ruthenium (Ru) [P6₃/mmc, #194], ordered Ga-for-Ru substitution (1 per 16 Ru sites), neutral Ru₁₅Ga supercell, space group P6̄m2, uniaxial tension along [0001], all other stress components relaxed | GGA-PBEsol | true stress σ at a tensile strain of 15% 34.1 GPa | true stress σ at a tensile strain of 17.5% 32.5 GPa
molybdenum (Mo) [Im3̄m, #229], ordered Sn-for-Mo substitution (1 per 16 Mo sites), charge-neutral Mo₁₅Sn cell with Pm-3m symmetry, uniaxial tensile loading along [100], all other stress components relaxed to zero | RPBE | true stress σ at a tensile strain of 15% 20.2 GPa | true stress σ at a tensile strain of 17.5% 18.5 GPa